Computed values

Crystal & Case & Functional & Remark & Result \\
\hline
Ge(100)-(2×1)-H phase with all dimers doubly occupied as H–Ge–Ge–H & band of the umbrella of CH3 bonded to N (3 modes per cell) at the reacting site after the step Ge-H* + Hf(NEtMe)4 → Ge-Hf(NEtMe)3* + HNEtMe, A$_{cell}$ = 1.3 nm² & r2SCAN+rVV10 & the product may have lower forms & harmonic frequency ω of the band's lowest-frequency mode 1440 cm⁻¹; harmonic vibrational frequency of the band's highest mode 1448 cm⁻¹ \\
hydroxyl-terminated α-Al$_2$O$_3$(0001) (15.3 μ-OH/nm²) & band of the Al-O stretch of OH bonded to two Al (3 modes per cell) at the reacting site after the step O-H* + Hf(MeCp)2Me(OMe) → O-Hf(MeCp)2(OMe)* + CH4, A$_{cell}$ = 1.4 nm² & r2SCAN+rVV10 & such values missed their lab check in r2SCAN+rVV10; the product may have lower forms & harmonic frequency ω of the band's lowest-frequency mode 693 cm⁻¹; harmonic vibrational frequency of the band's highest mode 724 cm⁻¹ \\
(0001) face of beta-Si$_3$N$_4$ carrying 6.0 NH$_2$ sites and 6.0 NH sites per nm² & band of the C-H stretch of CH3 bonded to N (the 2nd highest in wavenumber of 3 such; 3 modes per cell) at the reacting site after the step N-H* + SiMe2(NMe2)2 → N-SiMe(NMe2)2* + CH4, A$_{cell}$ = 1.5 nm² & r2SCAN+rVV10 & such values missed their lab check in r2SCAN+rVV10; the product may have lower forms & harmonic frequency ω of the band's lowest-frequency mode 2967 cm⁻¹; harmonic vibrational frequency of the band's highest mode 2987 cm⁻¹; harmonic infrared absorption frequency for surface-normal polarisation 2982 cm⁻¹; harmonic wavenumber for an electric field parallel to the surface 2976 cm⁻¹ \\
α-cristobalite SiO$_2$(101) surface with 4.9 single silanol groups per nm² & band of the bend of CH bonded to two C and Hf (the 4th highest in wavenumber of 5 such; 6 modes per cell) at the reacting site after the step O-H* + Hf(MeCp)2Me(OMe) → O-Hf(MeCp)2(OMe)* + CH4, A$_{cell}$ = 1.6 nm² & r2SCAN+rVV10 & such values missed their lab check in r2SCAN+rVV10; the product may have lower forms & harmonic frequency ω of the band's lowest-frequency mode 818 cm⁻¹; harmonic vibrational frequency of the band's highest mode 917 cm⁻¹; harmonic infrared absorption frequency for surface-normal polarisation 831 cm⁻¹; harmonic wavenumber for an electric field parallel to the surface 859 cm⁻¹ \\
otherwise hydrogen-saturated 2×1 silicon (001) surface & band of the antisymmetric deformation of GeH3 bonded to Si (4 modes per cell) at the reacting site after the step Ge2H6(g) → GeH3* + GeH3* (at the two atoms of one dimer (bare Si and bare Si)), A$_{cell}$ = 2.4 nm² & r2SCAN+rVV10 & the product may have lower forms & harmonic frequency ω of the band's lowest-frequency mode 875 cm⁻¹; harmonic vibrational frequency of the band's highest mode 880 cm⁻¹ \\
a-Si$_2$N$_2$O with NH$_2$, OH and NH surface densities of 1.7, 3.4 and 3.4 nm⁻² & band of the N-H stretch of NH bonded to two Si (2 modes per cell), A$_{cell}$ = 1.2 nm² & r2SCAN+rVV10 & such values missed their lab check in r2SCAN+rVV10; one small patch, and a learned potential made the glass & harmonic frequency ω of the band's lowest-frequency mode 3510 cm⁻¹; harmonic vibrational frequency of the band's highest mode 3520 cm⁻¹; harmonic infrared absorption frequency for surface-normal polarisation 3518 cm⁻¹; harmonic wavenumber for an electric field parallel to the surface 3513 cm⁻¹ \\
clean Si0.5Ge0.5(001)-2×1 & band of the rock of SiH3 bonded to Si (mixed with the motion of the slab's own bonds; 2 modes per cell) at the reacting site after the step SiH4(g) → SiH3* + H* (at the two atoms of one dimer (bare Si and bare Si)), 2.5 nm² cell & r2SCAN+rVV10 & the product may have lower forms & harmonic frequency ω of the band's lowest-frequency mode 517 cm⁻¹; harmonic vibrational frequency of the band's highest mode 523 cm⁻¹ \\
HfO$_2$($\bar{1}$11) (monoclinic, hydroxylated, terminal OH 2.3/nm², bridging OH 2.3/nm²) & band of the antisymmetric deformation of CH3 bonded to Si (6 modes per cell) at the reacting site after the step O-H* + SiMe3Cl → O-SiMe3* + HCl, A$_{cell}$ = 1.3 nm² & r2SCAN+rVV10 & such values missed their lab check in r2SCAN+rVV10; the product may have lower forms & harmonic frequency ω of the band's lowest-frequency mode 1438 cm⁻¹; harmonic vibrational frequency of the band's highest mode 1483 cm⁻¹; harmonic infrared absorption frequency for surface-normal polarisation 1462 cm⁻¹; harmonic wavenumber for an electric field parallel to the surface 1455 cm⁻¹ \\
clean Ru(0001) surface & band of the antisymmetric Ru-O stretch of O bonded to three Ru (2 modes per cell) at the reacting site after the step MoO2Cl2 → MoOCl2* + O*, A$_{cell}$ = 1.0 nm² & r2SCAN+rVV10 & such values missed their lab check in r2SCAN+rVV10; the product may have lower forms & harmonic frequency ω of the band's lowest-frequency mode 433 cm⁻¹; harmonic vibrational frequency of the band's highest mode 441 cm⁻¹ \\
fluorinated rutile GeO2(110), with 5.6 terminal F and 5.6 bridging F per nm² & band of the Ge-F stretch of F bonded to Ge (6 modes per cell), A$_{cell}$ = 1.1 nm² & r2SCAN+rVV10 & such values missed their lab check in r2SCAN+rVV10 & harmonic frequency ω of the band's lowest-frequency mode 709 cm⁻¹; harmonic vibrational frequency of the band's highest mode 747 cm⁻¹ \\
diamond (111) slab with every top-layer C capped by a single H & band of the rock of CH3 bonded to Si (mixed with the motion of the slab's own bonds; the higher in wavenumber of 2 such; 3 modes per cell) at the reacting site after the step C-H* + SiMe3(NMe2) → C-SiMe3* + HNMe2, A$_{cell}$ = 0.9 nm² & r2SCAN+rVV10 & the product may have lower forms; less sure, as it couples to atoms that were held & harmonic frequency ω of the band's lowest-frequency mode 843 cm⁻¹; harmonic vibrational frequency of the band's highest mode 879 cm⁻¹; harmonic infrared absorption frequency for surface-normal polarisation 879 cm⁻¹; harmonic wavenumber for an electric field parallel to the surface 844 cm⁻¹ \\
(0001)-oriented SiC (4H polytype) with one hydrogen atom bonded to each uppermost silicon atom & band of the antisymmetric deformation of CH3 bonded to Si (6 modes per cell) at the reacting site after the step Si-H* + SiMe3(NMe2) → Si-SiMe3* + HNMe2, A$_{cell}$ = 1.0 nm² & r2SCAN+rVV10 & the product may have lower forms & harmonic frequency ω of the band's lowest-frequency mode 1434 cm⁻¹; harmonic vibrational frequency of the band's highest mode 1463 cm⁻¹ \\